{"compound": "Ba2Cu2F7", "space_group": "#2", "method": "r2SCAN + spin-orbit coupling", "orbital moments (spins along [1 −0.14 0.65], Cu) [μB]": 0.025, "orbital moments (spins along [−0.10 1 −0.21], Cu) [μB]": 0.025}
{"compound": "C2H8Cl2N4O2Zn", "space_group": "#2", "method": "r2SCAN+rVV10 shifted to the HSE06 gap", "refractive index at long wavelengths": 1.63, "electronic permittivity": 2.65, "refractive index at 589 nm": 1.64, "birefringence at long wavelengths": 0.067, "birefringence at 589 nm": 0.069, "Abbe number": 51}
{"compound": "Cl8CsH2Re", "space_group": "#2", "method": "r2SCAN+rVV10", "electron mass (at 12° from [10−1]) [m_e]": 4.6, "electron mass (at 14° from the normal to the ac plane) [m_e]": 7.9}
{"compound": "YCu2Zn10", "space_group": "Fmmm", "method": "r2SCAN", "resistivity times mean free path along worst axis [×10⁻¹⁶ Ω m²]": 15.3}